Computed values

At the DFT-r2SCAN level, Au5 Ni1 Zn6 [Immm] shows an absorption of a small sphere in water (400 to 700 nm) of 19 μm²/μm³ and an absorption of a small sphere in water (700 to 1350 nm) of 2.3 μm²/μm³.
At the DFT-r2SCAN level, TiGe [Cmcm] shows an absorption of a small sphere in water (400 to 700 nm) of 15 μm²/μm³ and an absorption of a small sphere in water (700 to 1350 nm) of 5.2 μm²/μm³.
According to DFT-r2SCAN, Ga3 La2 Rh1 Zn4 [P-4m2] has an absorption of a small sphere in water (400 to 700 nm) of 17 μm²/μm³ and an absorption of a small sphere in water (700 to 1350 nm) of 4.6 μm²/μm³.
According to r²SCAN+rVV10, Ir1 Se1 Te1 [P3m1] has an absorption of a small sphere in water (400 to 700 nm) of 14 μm²/μm³ and an absorption of a small sphere in water (700 to 1350 nm) of 7.9 μm²/μm³.
According to DFT-r2SCAN, Co5 Mn3 [Cmmm] has an absorption of a small sphere in water (400 to 700 nm) of 13 μm²/μm³ and an absorption of a small sphere in water (700 to 1350 nm) of 4.0 μm²/μm³.
At the DFT-r2SCAN level, Ge3 La1 Pt2 [I4/mmm] shows an absorption of a small sphere in water (400 to 700 nm) of 16 μm²/μm³ and an absorption of a small sphere in water (700 to 1350 nm) of 7.2 μm²/μm³.
At the DFT-r2SCAN level, Ca2 Ge1 Ni3 [P63/mmc] shows an absorption of a small sphere in water (400 to 700 nm) of 22 μm²/μm³ and an absorption of a small sphere in water (700 to 1350 nm) of 5.5 μm²/μm³.
According to DFT-r2SCAN, In1 Sc2 Zn2 [P4/mbm] has an absorption of a small sphere in water (400 to 700 nm) of 19 μm²/μm³ and an absorption of a small sphere in water (700 to 1350 nm) of 5.4 μm²/μm³.